AlZrMg (space group P-62m, hexagonal) | r2SCAN (remark: metallic, and in good metals electrons carry most of the heat) | K/μ: 1.30 | speed of sound (longitudinal): 6.64 km s⁻¹ | sound velocity v_T (shear mode): 4.10 km s⁻¹ | average elastic wave velocity v_m: 4.52 km s⁻¹ | characteristic Debye temperature Θ: 497 K | minimum phonon thermal conductivity: 1.1 W/m-K
Ga2PtCa2 (space group C2/m, monoclinic) | r2SCAN (remark: metallic, and in good metals electrons carry most of the heat) | K/μ: 2.31 | speed of sound (longitudinal): 3.80 km s⁻¹ | sound velocity v_T (shear mode): 1.99 km s⁻¹ | average elastic wave velocity v_m: 2.23 km s⁻¹ | characteristic Debye temperature Θ: 235 K | minimum phonon thermal conductivity: 0.54 W/m-K
BePd3 (space group Cmcm, orthorhombic) | r2SCAN (remark: metallic, and in good metals electrons carry most of the heat) | K/μ: 4.51 | speed of sound (longitudinal): 4.68 km s⁻¹ | sound velocity v_T (shear mode): 1.93 km s⁻¹ | average elastic wave velocity v_m: 2.19 km s⁻¹ | characteristic Debye temperature Θ: 277 K | minimum phonon thermal conductivity: 0.86 W/m-K
SnCu2Ca2 (space group C2/c, monoclinic) | r2SCAN (remark: metallic, and in good metals electrons carry most of the heat) | K/μ: 1.96 | speed of sound (longitudinal): 4.37 km s⁻¹ | sound velocity v_T (shear mode): 2.41 km s⁻¹ | average elastic wave velocity v_m: 2.69 km s⁻¹ | characteristic Debye temperature Θ: 286 K | minimum phonon thermal conductivity: 0.65 W/m-K
Cr3Sc2Si4 (space group P4_12_12, tetragonal) | r2SCAN (remark: metallic, and in good metals electrons carry most of the heat) | K/μ: 1.06 | speed of sound (longitudinal): 7.35 km s⁻¹ | sound velocity v_T (shear mode): 4.75 km s⁻¹ | average elastic wave velocity v_m: 5.21 km s⁻¹ | characteristic Debye temperature Θ: 637 K | minimum phonon thermal conductivity: 1.6 W/m-K
YbPt2 (space group Fd-3m) | r2SCAN (remark: metallic, and in good metals electrons carry most of the heat) | K/μ: 2.25 | speed of sound (longitudinal): 3.92 km s⁻¹ | sound velocity v_T (shear mode): 2.07 km s⁻¹ | average elastic wave velocity v_m: 2.32 km s⁻¹ | characteristic Debye temperature Θ: 261 K | minimum phonon thermal conductivity: 0.64 W/m-K
ScY2LaS4 (space group P2/m, monoclinic) | r2SCAN (remark: metallic, and in good metals electrons carry most of the heat) | K/μ: 2.14 | speed of sound (longitudinal): 5.69 km s⁻¹ | sound velocity v_T (shear mode): 3.06 km s⁻¹ | average elastic wave velocity v_m: 3.41 km s⁻¹ | characteristic Debye temperature Θ: 365 K | minimum phonon thermal conductivity: 0.85 W/m-K
Mn3CrN (space group Pmn2_1, orthorhombic) | r2SCAN (remark: metallic, and in good metals electrons carry most of the heat) | K/μ: 1.24 | speed of sound (longitudinal): 5.52 km s⁻¹ | sound velocity v_T (shear mode): 3.44 km s⁻¹ | average elastic wave velocity v_m: 3.79 km s⁻¹ | characteristic Debye temperature Θ: 487 K | minimum phonon thermal conductivity: 1.3 W/m-K